Computed values

Crystal, Symmetry, Method, Result
TaW3, P2/m, DFT (r2SCAN), mean force-constant self-term for Ta 316 N/m; mean force-constant self-term for W 294 N/m
SrMnN2, P21/c, DFT (r2SCAN), mean force-constant self-term for Sr 95 N/m; mean force-constant self-term for Mn 362 N/m; mean force-constant self-term for N 181 N/m
Ca3P4, Fdd2, DFT (r2SCAN), mean force-constant self-term for Ca 80 N/m; mean force-constant self-term for P 126 N/m
barium hexahydroxocuprate(II) (Ba2Cu(OH)6), P2_1/c, DFT (r2SCAN), mean force-constant self-term for Ba 105 N/m; mean force-constant self-term for Cu 229 N/m; mean force-constant self-term for O 329 N/m; mean force-constant self-term for H 261 N/m
CsK2Yb(PO4)2, P-3m1, DFT (r2SCAN), mean force-constant self-term for Cs 40 N/m; mean force-constant self-term for K 41 N/m; mean force-constant self-term for Yb 264 N/m; mean force-constant self-term for P 998 N/m; mean force-constant self-term for O 315 N/m
calcium magnesium oxide (CaMgO2), Pmmn, DFT (r2SCAN), mean force-constant self-term for Ca 190 N/m; mean force-constant self-term for Mg 137 N/m; mean force-constant self-term for O 152 N/m
orthorhombic yttrium chromite, -, r²SCAN+U, mean force-constant self-term for Y 223 N/m; mean force-constant self-term for Cr 376 N/m; mean force-constant self-term for O 208 N/m
Zr2ON2, I4/mmm, DFT (r2SCAN), mean force-constant self-term for Zr 396 N/m; mean force-constant self-term for O 193 N/m; mean force-constant self-term for N 250 N/m
MnTiGeO6, P4_2nm, r²SCAN+U, mean force-constant self-term for Mn 439 N/m; mean force-constant self-term for Ti 314 N/m; mean force-constant self-term for Ge 372 N/m; mean force-constant self-term for O 252 N/m
Nd4Sb3, I-43d, r²SCAN+rVV10, mean force-constant self-term for Nd 83 N/m; mean force-constant self-term for Sb 101 N/m
GdLu3S6, P2_1/m, DFT (r2SCAN), mean force-constant self-term for Gd 112 N/m; mean force-constant self-term for Lu 141 N/m; mean force-constant self-term for S 117 N/m
Ag5Al2F12, C2/m, DFT (r2SCAN), mean force-constant self-term for Ag 86 N/m; mean force-constant self-term for Al 373 N/m; mean force-constant self-term for F 119 N/m
distrontium iridium tetroxide (Sr2IrO4), I4_1/acd, DFT (r2SCAN), mean force-constant self-term for Sr 111 N/m; mean force-constant self-term for Ir 548 N/m; mean force-constant self-term for O 159 N/m
triclinic nickel metavanadate, -, r²SCAN+U, mean force-constant self-term for Ni 200 N/m; mean force-constant self-term for V 627 N/m; mean force-constant self-term for O 255 N/m
BaRh(PO4)2, C2/m, DFT (r2SCAN), mean force-constant self-term for Ba 75 N/m; mean force-constant self-term for Rh 616 N/m; mean force-constant self-term for P 860 N/m; mean force-constant self-term for O 324 N/m
Cr4GeSe8, F-43m, DFT (r2SCAN), mean force-constant self-term for Cr 162 N/m; mean force-constant self-term for Ge 157 N/m; mean force-constant self-term for Se 121 N/m
AgCO3, C2/c, DFT (r2SCAN), mean force-constant self-term for Ag 162 N/m; mean force-constant self-term for C 794 N/m; mean force-constant self-term for O 367 N/m
MgInAlF6, P312, DFT (r2SCAN), mean force-constant self-term for Mg 203 N/m; mean force-constant self-term for In 24 N/m; mean force-constant self-term for Al 391 N/m; mean force-constant self-term for F 136 N/m
C15 ZrFe2, Fd-3m, DFT (r2SCAN), mean force-constant self-term for Zr 149 N/m; mean force-constant self-term for Fe 156 N/m
PbAl2S4, Cccm, DFT (r2SCAN), mean force-constant self-term for Pb 35 N/m; mean force-constant self-term for Al 207 N/m; mean force-constant self-term for S 140 N/m
barium carbide (BaC2), C2/c, DFT (r2SCAN), mean force-constant self-term for Ba 73 N/m; mean force-constant self-term for C 449 N/m
GeSiSe3, C2/m, r²SCAN+rVV10, mean force-constant self-term for Ge 97 N/m; mean force-constant self-term for Si 230 N/m; mean force-constant self-term for Se 128 N/m
HoCo3B2, P6/mmm, DFT (r2SCAN), mean force-constant self-term for Ho 151 N/m; mean force-constant self-term for Co 225 N/m; mean force-constant self-term for B 172 N/m
Tl2GeO3, Cmc2_1, r²SCAN+rVV10, mean force-constant self-term for Tl 56 N/m; mean force-constant self-term for Ge 541 N/m; mean force-constant self-term for O 213 N/m
RbBS2, R-3c, r²SCAN+rVV10, mean force-constant self-term for Rb 32 N/m; mean force-constant self-term for B 314 N/m; mean force-constant self-term for S 197 N/m
CaIn2TiO6, R3, DFT (r2SCAN), mean force-constant self-term for Ca 159 N/m; mean force-constant self-term for In 256 N/m; mean force-constant self-term for Ti 308 N/m; mean force-constant self-term for O 184 N/m
KBaPS4, Pnma, r²SCAN+rVV10, mean force-constant self-term for K 19 N/m; mean force-constant self-term for Ba 77 N/m; mean force-constant self-term for P 384 N/m; mean force-constant self-term for S 137 N/m
Mg2VO3, Immm, r²SCAN+U, mean force-constant self-term for Mg 178 N/m; mean force-constant self-term for V 265 N/m; mean force-constant self-term for O 197 N/m
black sodalite (Na4Al3Si3O12), -, DFT (r2SCAN), mean force-constant self-term for Na 40 N/m; mean force-constant self-term for Al 481 N/m; mean force-constant self-term for Si 764 N/m; mean force-constant self-term for O 343 N/m
MgGaO(BO3), Pnma, DFT (r2SCAN), mean force-constant self-term for Mg 183 N/m; mean force-constant self-term for Ga 274 N/m; mean force-constant self-term for B 637 N/m; mean force-constant self-term for O 322 N/m
ordered ZnSe0.5S0.5, R3m, DFT (r2SCAN), mean force-constant self-term for Zn 105 N/m; mean force-constant self-term for Se 154 N/m; mean force-constant self-term for S 142 N/m
MgInGaSe4, I-4, r²SCAN+rVV10, mean force-constant self-term for Mg 97 N/m; mean force-constant self-term for In 146 N/m; mean force-constant self-term for Ga 159 N/m; mean force-constant self-term for Se 123 N/m